Simulation summary

formula	space group	case	method	remark	isotropic part of the ¹¹⁵In hyperfine interaction [MHz]	b(¹¹⁵In) (A∥ = a + 2b) [MHz]
bixbyite In2O3	Ia-3	Mo on In's site next to N on O's site, charge +1, spin 1/2, on the In site with 6 O at a mean 2.19 Å, about C1 symmetry, nucleus: In with 6 O at 2.12 to 2.24 Å, 3.95 Å from the atom with the most spin	HSE06	the isotropic part lacks core polarization	52.5	1.71